Computed values

Compound, Symmetry, System, Method, "Si–As separation averaged over 4 neighbours of the defect's silicon atom (64-site supercell, single-k-point sampling) [Å]"
CuAu-I ordered In0.5Ga0.5As, P-4m2, "Si replacing In complexed with Zn replacing Ga (SiIn–ZnGa), In and Ga layered alternately on (001) planes (idealized ordering of a mostly random alloy), defect charge 0, C1 symmetry", HSE06 at r²SCAN's lattice, 2.413